Simulation summary

PBEsol on r²SCAN+rVV10 geometries gives the 180° domain wall on (010) in polar orthorhombic (Pca21) Zr0.875Ti0.125O2 (with the tetragonal pattern reversed and the polar layers in register, which is locally Pbca, one random arrangement of 168 sites) (remark: not checked against measurements) a wall energy of 1 mJ/m² and a mean barrier for the wall to move one step, held flat (with oxygen crossing the cation plane) of 170 mJ/m². r²SCAN+rVV10 gives the 180° (11-20) wall in R3c-structured LiNbO3 (the Y wall, at -2% biaxial strain across the polar axis) (remark: not checked against measurements) a wall energy of 187.8 mJ/m², a barrier for the whole wall to move one step of 50.9 mJ/m², a field that removes the barrier for the whole wall to move at 0 K of 6.4 MV/cm, a change in polarization across the wall of 174.6 μC/cm², an expansion across the wall of -1 pm and a largest Bloch-like polar displacement in the wall of 0.03 Å. r²SCAN+rVV10 gives the 180° domain wall on (10-10) in wurtzite Al0.667Ca0.167Hf0.167N (the zigzag inversion boundary IDB*, one random arrangement of 216 sites) (remark: not checked against measurements) a wall energy of 141 mJ/m² and a mean barrier for the wall to move one step, held flat of 379 mJ/m².